Calculated properties

PBE0-D3(BJ)//ωB97X-D3(BJ) run on the gas-phase dissociation BMe(AsH3) → B(AsH3) + CH3 (remark: not checked against measurements; a ground state's spin is unsure) finished: bond dissociation energy D_0 = 3.62 eV
PBE0-D3(BJ)//ωB97X-D3(BJ) run on reaction RuCl(OH)(g) → Ru(OH)(g) + Cl(g) (remark: not checked against measurements) finished: bond dissociation energy D_0 = 4.24 eV
B2GP-PLYP-D3(BJ)//ωB97X-D3(BJ) run on reaction V(O)H2(g) → V(O)H(g) + H(g) (remark: not checked against measurements) finished: bond dissociation energy D_0 = 2.51 eV
r2SCAN-D4//ωB97X-D3(BJ) run on reaction SiH3F(g) → SiH2F(g) + H(g) (remark: not checked against measurements) finished: bond dissociation energy D_0 = 3.79 eV
B2GP-PLYP-D3(BJ)//ωB97X-D3(BJ) run on Co(C2H4)2 → Co(C2H4) + C2H4 (gas phase) (remark: not checked against measurements; a ground state's spin is unsure) finished: bond dissociation energy D_0 = 1.55 eV
r2SCAN-D4//ωB97X-D3(BJ) run on the gas-phase dissociation SiF2Cl2 → SiFCl2 + F (remark: not checked against measurements) finished: bond dissociation energy D_0 = 6.58 eV
r2SCAN-D4//ωB97X-D3(BJ) run on gas-phase dissociation Ru(CO)3(tBu-dad) → Ru(CO)2(tBu-dad) + CO, tBu-dad: 1,4-di-tert-butyl-1,4-diazabutadiene (remark: not checked against measurements; a ground state's spin is unsure) finished: bond dissociation energy D_0 = 1.82 eV
r2SCAN-D4//ωB97X-D3(BJ) run on reaction GaH(PH3)(g) → Ga(PH3)(g) + H(g) (remark: not checked against measurements) finished: bond dissociation energy D_0 = 2.68 eV
PBE0-D3(BJ)//ωB97X-D3(BJ) run on gas-phase dissociation MeNH2 → CH2NH2 + H, parent molecule: methylamine (remark: not checked against measurements) finished: bond dissociation energy D_0 = 3.75 eV
r2SCAN-D4//ωB97X-D3(BJ) run on the gas-phase dissociation SnMeBr2 → SnBr2 + CH3 (remark: not checked against measurements) finished: bond dissociation energy D_0 = 0.95 eV
PBE0-D3(BJ)//ωB97X-D3(BJ) run on gas-phase dissociation BMe2(NCO) → BMe(NCO) + CH3 (remark: not checked against measurements) finished: bond dissociation energy D_0 = 4.24 eV
CCSD(T)//ωB97X-D3(BJ) run on gas-phase dissociation RuMe(CO)2 → Ru(CO)2 + CH3 (remark: not checked against measurements) finished: bond dissociation energy D_0 = 2.08 eV
PBE0-D3(BJ)//ωB97X-D3(BJ) run on gas-phase dissociation SiMe3(NHSiMe3) → SiMe2(NHSiMe3) + CH3 (remark: not checked against measurements) finished: bond dissociation energy D_0 = 3.77 eV
CCSD(T)//ωB97X-D3(BJ) run on reaction PO2I(g) → POI(g) + O(g) (remark: not checked against measurements) finished: bond dissociation energy D_0 = 4.99 eV
B2GP-PLYP-D3(BJ)//ωB97X-D3(BJ) run on the gas-phase dissociation ReO(NMe2) → ReO + NMe2 (remark: not checked against measurements; a ground state's spin is unsure; lacks the spin-orbit correction) finished: bond dissociation energy D_0 = 4.11 eV
r2SCAN-D4//ωB97X-D3(BJ) run on gas-phase dissociation Ru(PhEt) → Ru + PhEt, PhEt: ethylbenzene (remark: not checked against measurements; an atom's spin-orbit lowering may be too small) finished: bond dissociation energy D_0 = 1.93 eV
ωB97M-V//ωB97X-D3(BJ) run on the gas-phase dissociation P(OH)2 → P(OH) + OH (remark: not checked against measurements) finished: bond dissociation energy D_0 = 4.13 eV
CCSD(T)//ωB97X-D3(BJ) run on gas-phase atomization of CuI to Cu + I (remark: not checked against measurements; includes a large, rough spin-orbit shift) finished: bond dissociation energy D_0 = 2.79 eV
ωB97M-V//ωB97X-D3(BJ) run on gas-phase dissociation BH3(SMe2) → BH3 + Me2S (remark: not checked against measurements) finished: bond dissociation energy D_0 = 1.05 eV
ωB97M-V//ωB97X-D3(BJ) run on reaction WCl4(OH)(g) → WCl3(OH)(g) + Cl(g) (remark: not checked against measurements) finished: bond dissociation energy D_0 = 3.09 eV
B2GP-PLYP-D3(BJ)//ωB97X-D3(BJ) run on dissociation of gaseous Co(OAc) into Co and OAc (remark: not checked against measurements; spin-contaminated; an electronic state is unsure) finished: bond dissociation energy D_0 = 3.30 eV
r2SCAN-D4//ωB97X-D3(BJ) run on gas-phase dissociation TiCl2(NEt2) → TiCl2 + NEt2 (remark: not checked against measurements) finished: bond dissociation energy D_0 = 3.45 eV
ωB97M-V//ωB97X-D3(BJ) run on the gas-phase dissociation GaMe2(SH) → GaMe(SH) + CH3 (remark: not checked against measurements) finished: bond dissociation energy D_0 = 3.20 eV
PBE0-D3(BJ)//ωB97X-D3(BJ) run on gas-phase dissociation SnEt2Cl → SnEtCl + C2H5 (remark: not checked against measurements) finished: bond dissociation energy D_0 = 1.26 eV